At the DFT-HSE06 level, S-site As (As_S) in ordered GeSe0.75S0.25 in P-1 (ordered alloy) (remark: may be too deep; not checked against measurements) shows an E(−/0) - E_VBM of 0.13 eV and an E_CBM - E(−/0) of 1.33 eV. At the DD-RSH-CAM level, interstitial C (C_i) in α-AlF3 in R-3c (remark: a lower state may be missing; a charge may not be stable; the host's gap may be too wide; this method missed its lab check) shows an E(+/2+) - E_VBM of 7.49 eV, an E_CBM - E(+/2+) of 8.03 eV, an E(0/+) - E_VBM of 7.66 eV and an E_CBM - E(0/+) of 7.86 eV. According to DFT-HSE06, Mo on Al's site in InAl7N8 in Cm (an ordered alloy, on the 4b site with 4 N neighbours at a mean 1.90 Å) (remark: less sure for a partly filled d or f shell; the host's gap may be too narrow) has an E(2+/3+) - E_VBM of 0.93 eV, an E_CBM - E(2+/3+) of 3.62 eV, an E(+/2+) - E_VBM of 1.59 eV, an E_CBM - E(+/2+) of 2.96 eV, an E(0/+) - E_VBM of 3.38 eV and an E_CBM - E(0/+) of 1.17 eV. According to DFT-HSE06, interstitial As (As_i) in monoclinic Ga2O3 (remark: a lower state may be missing; the host's gap may be too narrow; this method missed its lab check) has an E(+/3+) - E_VBM of 2.90 eV, an E_CBM - E(+/3+) of 1.32 eV, an E(−/+) - E_VBM of 3.44 eV and an E_CBM - E(−/+) of 0.78 eV. At the DD-RSH-CAM level, interstitial Au (Au_i) in alpha-N4Si3 (remark: a lower state may be missing; spin-orbit coupling matters here, and is left out; less sure for a partly filled d or f shell; the carriers may be the host's own; a charge may not be stable; this method missed its lab check) shows an E(3−/−) - E_VBM of 6.55 eV and an E_CBM - E(3−/−) of 0.71 eV. According to rev-vdW-DF2, Be_B in free-standing monolayer h-BN (remark: such values missed their lab check) has an E(−/0) - E_VBM of 1.02 eV and a charge-state transition energy E(0/-1) on the absolute vacuum scale of -4.96 eV. At the DD-RSH-CAM level, Sb on Y's site in YAl3N4 in Cm (an ordered alloy) (remark: a charge may not be stable) shows an E(+/2+) - E_VBM of 3.12 eV, an E_CBM - E(+/2+) of 1.15 eV, an E(0/+) - E_VBM of 3.28 eV and an E_CBM - E(0/+) of 0.99 eV. According to r2SCAN with HSE06 band edges, W on Al's site in YAG (Y3Al5O12) in Ia-3d (on the 16a site with 6 O neighbours at a mean 1.92 Å) (remark: spin-orbit coupling matters here, and is left out; less sure for a partly filled d or f shell; the carriers may be the host's own; a charge may not be stable; the host's gap may be too narrow) has an E(−/0) - E_VBM of 5.97 eV and an E_CBM - E(−/0) of 0.28 eV. According to rev-vdW-DF2, Se adatom defect on a suspended 1T-SnSe2 monolayer (remark: such values missed their lab check) has an E(0/2+) - E_VBM of -0.05 eV, an E_CBM - E(0/2+) of 0.77 eV and a charge-state transition energy E(+2/0) on the absolute vacuum scale of -6.23 eV. At the DD-r2SCAN level, a defect pair of Ga-site Si and a Zn-on-Ga antisite (Si_Ga–Zn_Ga) in GaInO4Zn in P2/m (cation-ordered cell, minimum-energy defect configuration for every charge state) (remark: not checked against measurements) shows an E(0/+) - E_VBM of 0.89 eV, a pressure coefficient of ε(+1/0) − EV of -20 meV/GPa and a rate of change with pressure of EC − ET for the (+1/0) level of 43 meV/GPa. According to G0W0@r2SCAN + r2SCAN+rVV10 relaxation energies, In-site As (As_In) in InP (remark: not converged with the cell's size; not checked against measurements) has an E(+/2+) - E_VBM of 0.59 eV and an E(0/+) - E_VBM of 0.91 eV. According to DD-RSH-CAM, Se-site As (As_Se) in ordered ZnSe0.25S0.75 in P-43m (ordered alloy) (remark: this method missed its lab check) has an E(0/+) - E_VBM of 0.84 eV, an E_CBM - E(0/+) of 2.86 eV, an E(−/0) - E_VBM of 1.35 eV and an E_CBM - E(−/0) of 2.35 eV. According to HSE06 + a hydrogenic model with r2SCAN's band mass, interstitial Si in rutile GeO2 in P42/mnm (remark: a lower state may be missing; the host's gap may be too narrow; this method missed its lab check) has an E(+/2+) - E_VBM of 3.72 eV, an E_CBM - E(+/2+) of 0.09 eV, an E(0/+) - E_VBM of 3.78 eV and an E_CBM - E(0/+) of 0.02 eV. At the DFT-r2SCAN level, vanadium (V, which isn't a vacancy) on In's site in bixbyite In2O3 in Ia-3 (in its lowest form at each charge) (remark: one charge would lose its carrier to a band; not checked against measurements) shows an E(0/+) - E_VBM of 1.95 eV, a pressure coefficient of ε(+1/0) − EV of 9 meV/GPa and a rate of change with pressure of EC − ET for the (+1/0) level of 25 meV/GPa. According to DFT-HSE06, a Se substitutional (Se_Si) in Si (lowest-energy structure taken separately for each charge) has an E(+/2+) - E_VBM of 0.52 eV, a pressure coefficient of ε(+2/+1) − EV of -2 meV/GPa and a rate of change with pressure of EC − ET for the (+2/+1) level of -15 meV/GPa. When Si (Fd-3m) is measured, the defect level below the conduction band is 593.3 meV, or 0.5933 eV (for Se, double donor, singly ionised centre (+/2+), isolated, ground state 1s(A1)). According to G0W0@r2SCAN + r2SCAN relaxation energies, interstitial Pd (Pd_i) in ferroelectric orthorhombic HfO2 (remark: a lower state may be missing; less sure for a partly filled d or f shell; an unsure finite-size correction; the host's gap may be too narrow; not converged with the cell's size; not checked against measurements) has an E(2+/4+) - E_VBM of 1.16 eV. At the r2SCAN with HSE06 band edges level, interstitial C (C_i) in CaF2 in Fm-3m (remark: a lower state may be missing; the guest may have taken a host atom's site; an unsure finite-size correction; the host's gap may be too narrow) shows an E(2+/4+) - E_VBM of 2.59 eV and an E_CBM - E(2+/4+) of 6.85 eV. According to DD-PBE0 on r2SCAN geometries, an extra Rh atom in amorphous HfSiO4 (mean over cells' lowest sites) (remark: not checked against measurements; a learned potential made the glass) has an E(2+/3+) - E_VBM of 2.11 eV, an E(+/2+) - E_VBM of 3.44 eV, an E(0/+) - E_VBM of 4.69 eV and an E(−/0) - E_VBM of 4.97 eV. At the G0W0@r2SCAN + r2SCAN relaxation energies level, interstitial Al (Al_i) in CN4Si2 in Aea2 (remark: a lower state may be missing; an unsure finite-size correction; the host's gap may be too narrow; not converged with the cell's size; not checked against measurements) shows an E(+/3+) - E_VBM of 2.78 eV. According to G0W0@r2SCAN + r2SCAN relaxation energies, interstitial Ru (Ru_i) in 4H-CSi in P6_3mc (remark: a lower state may be missing; less sure for a partly filled d or f shell; the host's gap may be too narrow; not converged with the cell's size; not checked against measurements) has an E(2−/−) - E_VBM of 2.64 eV. At the DFT-r2SCAN level, a vacancy of Si next to interstitial H in zinc-blende SiGe in F-43m (an ordered alloy, in its lowest form at each charge) (remark: the spin is unsure; not checked against measurements) shows an E(−/0) - E_VBM of 0.28 eV, a pressure coefficient of ε(0/-1) − EV of -3 meV/GPa and a rate of change with pressure of EC − ET for the (0/-1) level of -15 meV/GPa. At the r2SCAN+rVV10 + SOC level, a single P atom adsorbed on a suspended 2H-WS2 monolayer (remark: the same atoms are lower as another defect; such values missed their lab check) shows an E(0/+) - E_VBM of 0.02 eV, an E_CBM - E(0/+) of 1.69 eV, a charge-state transition energy E(+1/0) on the absolute vacuum scale of -5.70 eV, an E(−/0) - E_VBM of 1.52 eV, an E_CBM - E(−/0) of 0.19 eV and a charge-state transition energy E(0/-1) on the absolute vacuum scale of -4.20 eV. According to DFT-HSE06, W-site Hf (Hf_W) in 2H-Se2W (remark: spin-orbit coupling matters here, and is left out; less sure for a partly filled d or f shell; a lower state may be missing) has an E(−/0) - E_VBM of 0.25 eV and an E_CBM - E(−/0) of 1.27 eV. At the DFT-r2SCAN level, an oxygen–zirconium divacancy (V_O–V_Zr) in monoclinic O2Zr (lowest-energy structure taken separately for each charge) (remark: its two charges lie on unlike sites or axes; not checked against measurements) shows an E(3−/2−) - E_VBM of 4.13 eV, a pressure coefficient of ε(-2/-3) − EV of 26 meV/GPa and a rate of change with pressure of EC − ET for the (-2/-3) level of -25 meV/GPa.